DFT results

When a Ge atom (in Ge2H5; bonded to 3 H and Ge) of reacted Ge2H6 (split into Ge2H5 (on Cu) and H (on Cu)) on clean (111) surface of copper (adsorption density 1.14 nm⁻²) is calculated with PBEsol ΔSCF on r2SCAN+rVV10 geometries (remark: not checked against measurements; a 3p hole stands in for the 3d one; other products may be lower), the Ge 3d5/2 binding energy shift with respect to Ge bound to 3 H and another Ge in gaseous Ge2H6 (adsorbate-free surface's work function added) is -1.81 eV.
We ran r2SCAN ΔSCF on r2SCAN+rVV10 geometries on a Ge atom (in GeH3; bonded to 3 H, and to Si and 2 Ni of the surface) of reacted GeH4 (split into GeH3 (on Ni and Si) and H (on Si)) on pristine (010) facet of Pnma NiSi (smallest lattice constant b) (adsorption density 0.89 nm⁻²) (remark: not checked against measurements; the thin slab distorts; the surface is metastable, as it has a lower form; a 3p hole stands in for the 3d one; other products may be lower) and found that its XPS chemical shift of Ge 3d5/2 vs. Ge bonded to 4 H in GeH4(g) (adsorbate-free surface work function added) is -2.35 eV, its initial-state (IS) shift of the Ge 3d5/2 core-electron binding energy from that of Ge attached to 4 H in gaseous GeH4, corrected by adding the adsorbate-free surface's work function is 1.18 eV and its screening contribution ΔE_scr to the Ge 3d5/2 XPS shift from Ge with 4 H nearest neighbours in GeH4 vapour, after adding the surface's pre-adsorption work function is -3.53 eV.
When a Ge atom (in GeH3; bonded to 3 H, and to Ir of the surface) of the adsorbed product of the step GeH4 → GeH3* + H* on clean (111) surface of iridium (adsorption density 0.98 nm⁻²) is calculated with RPBE ΔSCF on r2SCAN+rVV10 geometries (remark: not checked against measurements; a 3p hole stands in for the 3d one; the product may have lower forms), the XPS chemical shift of Ge 3d5/2 vs. Ge bonded to 4 H in GeH4(g) (adsorbate-free surface work function added) is -2.76 eV.
We ran HSE06 ΔSCF on r2SCAN+rVV10 geometries on a Ge atom (bonded to 4 F, and to O of the surface) of intact adsorbed GeF4 on hydroxylated α-Al2O3(0001), with 15.3 bridging OH per nm² (coverage 0.73 per nm²) (remark: not checked against measurements; a 3p hole stands in for the 3d one; less sure, as electrons probably drifted into a level that the hole pulls down) and found that its Ge 3d5/2 binding energy shift relative to Ge bonded to 4 F in gas-phase GeF4 is -3.75 eV.